DFT results

crystal & space group & system & method & result \\
\hline
monoclinic ZrO$_2$ & - & Al-N pair (Al$_{Zr}$–N$_{O}$), charge state +2, 3-fold coordinated O site, C1 symmetry & r2SCAN meta-GGA & mean N–O distance (defect N to 2 O neighbours) 1.439 Å; mean Al–O distance (defect Al to 3 O neighbours) 1.863 Å; net integrated spin magnetization 0 μ_B \\
HfZrO$_4$ & Pc, no. 7 & Al-N pair (Al$_{Hf}$–N$_{O}$), orthorhombic (polar), (001) planes occupied alternately by Hf and Zr, defect charge +3, O site with CN = 3, C1 local symmetry & r2SCAN meta-GGA & mean N–O distance (defect N to 2 O neighbours) 1.346 Å; mean Al–O distance (defect Al to 3 O neighbours) 1.824 Å; net integrated spin magnetization 1 μ_B \\
bixbyite In$_2$O$_3$ & Ia$\bar{3}$, no. 206 & N-Zn pair (N$_{O}$–Zn$_{In}$), C1-symmetric defect with net charge +3 & RPBE at r²SCAN's lattice & mean N–O distance (defect N to 2 O neighbours) 1.357 Å \\
cubic Y$_2$O$_3$ & - & Al-N pair (Al$_{Y}$–N$_{O}$), C1-symmetric defect with net charge +3 & RPBE at r²SCAN's lattice & mean N–O distance (defect N to 2 O neighbours) 1.505 Å; mean Al–O distance (defect Al to 3 O neighbours) 1.786 Å \\